NaBO2 (C2/c)
functional: MGGAC
remark: doubtful
harmonic mean of the directional hole effective masses: 4.197 m0

SnSi5C6 (P3m1)
functional: r2SCAN
harmonic mean of the directional hole effective masses: 0.606 m0

Si2SeS3 (P2_1)
functional: SCAN+rVV10
harmonic mean of the directional hole effective masses: 1.832 m0
ΔH_mix relative to SiS2 (P21/c) and SiSe2 (P21/c): 6.172 meV per atom

WMoS2Se2 (P-6m2)
functional: r2SCAN+D3(BJ)
harmonic mean of the directional hole effective masses: 0.756 m0

Zn5S4Se (I-4)
functional: mBJ
harmonic mean of the directional hole effective masses: 0.523 m0

Bi2Sb4O8S (P-1)
functional: r2SCAN
harmonic mean of the directional hole effective masses: 1.528 m0
arithmetic mean of the Voigt and Reuss shear moduli: 15.87 GPa
aggregate Young's modulus Y (VRH): 35.29 GPa
Γ-point frequency of the computational cell's topmost phonon branch: 705.4 cm^-1
Poisson's ratio (Voigt–Reuss–Hill average): 0.112
longitudinal sound speed in the polycrystalline material: 2.405 km s⁻¹

BaZrN2 (I-42d)
functional: r2SCAN
harmonic mean of the directional hole effective masses: 0.889 m0
relative energy E_rel (reference: P4/nmm structure): 82.29 meV per atom

Li2MnSnSe4 (I-4)
functional: BLYP
remark: doubtful
harmonic mean of the directional hole effective masses: 1.322 m0

Sc6ZnGeN8 (P-42m)
functional: r2SCAN+D3(BJ)
remark: doubtful
harmonic mean of the directional hole effective masses: 4.465 m0

Ca2Zn3Se3TeS (Cm)
functional: r2SCAN
harmonic mean of the directional hole effective masses: 0.458 m0

Li4Ba2Ca2Sb3As (Cm)
functional: SCAN+rVV10
harmonic mean of the directional hole effective masses: 0.201 m0

H6S2IBr (R3m)
functional: rev-vdW-DF2
remark: doubtful
harmonic mean of the directional hole effective masses: 0.902 m0

Na2HgBr3Cl (Amm2)
functional: BEEF-vdW
remark: doubtful
harmonic mean of the directional hole effective masses: 1.596 m0

HgTlInSnBr4 (Cm)
functional: r2SCAN
harmonic mean of the directional hole effective masses: 0.581 m0

Na2CdSnTe4 (I-4)
functional: PBEsol
harmonic mean of the directional hole effective masses: 0.381 m0
arithmetic mean of the Voigt and Reuss shear moduli: 4.38 GPa
aggregate Young's modulus Y (VRH): 12.18 GPa
C11: 33.84 GPa
C12: 20.13 GPa

HgIn2PbCl4 (C2/m)
functional: LDA
harmonic mean of the directional hole effective masses: 0.398 m0

Ca6SSe3Te2 (C2/m)
functional: r2SCAN
harmonic mean of the directional hole effective masses: 0.422 m0

Rb2VCl3F (Immm)
functional: mBEEF
remark: not the ground state
harmonic mean of the directional hole effective masses: 2.869 m0
highest spin magnetic moment among all atomic sites: 2.699 Bohr magnetons

BaSrLa2Se6 (Cm)
functional: r2SCAN
remark: doubtful
harmonic mean of the directional hole effective masses: 1.189 m0

Mg3Cd3HfO8 (C2/m)
functional: PBEsol
remark: doubtful
harmonic mean of the directional hole effective masses: 0.742 m0

CoSnCl6 (R-3)
functional: r2SCAN
remark: doubtful
harmonic mean of the directional hole effective masses: 3.989 m0

GaAl2N2As (P2_1)
functional: PBEsol
remark: doubtful
harmonic mean of the directional hole effective masses: 0.927 m0

HfAuGa (F-43m)
functional: PBEsol
harmonic mean of the directional hole effective masses: 0.737 m0
arithmetic mean of the Voigt and Reuss shear moduli: 56.10 GPa
aggregate Young's modulus Y (VRH): 148.2 GPa
C11: 187.8 GPa
C12: 113.0 GPa

YScGeO5 (C2/c)
functional: WC
harmonic mean of the directional hole effective masses: 1.081 m0

BaH2CdO2Cl2 (P3m1)
functional: rev-vdW-DF2
harmonic mean of the directional hole effective masses: 2.507 m0

Lu2Hf2O5Se2 (I4/mmm)
functional: r2SCAN
harmonic mean of the directional hole effective masses: 0.532 m0

Ag2InAlTe4 (I-4)
functional: r2SCAN
harmonic mean of the directional hole effective masses: 0.270 m0

TiAuAl (F-43m)
functional: mTASK
harmonic mean of the directional hole effective masses: 1.428 m0

BaGaInS4 (P4/nbm)
functional: PBEsol
harmonic mean of the directional hole effective masses: 1.174 m0
arithmetic mean of the Voigt and Reuss shear moduli: 18.11 GPa
aggregate Young's modulus Y (VRH): 45.83 GPa
C11: 55.43 GPa
C12: 14.86 GPa

PbZnSe2 (Cm)
functional: PBEsol
harmonic mean of the directional hole effective masses: 0.393 m0

BaHfP2O8 (P-3m1)
functional: r2SCAN
remark: doubtful
harmonic mean of the directional hole effective masses: 2.058 m0

YGa4AlN6 (P3m1)
functional: PBEsol
harmonic mean of the directional hole effective masses: 0.640 m0